Computed values

compound  symmetry  method  formation energy [eV per atom]
InGe2SbTe5  P3m1  r2SCAN+rVV10  -0.14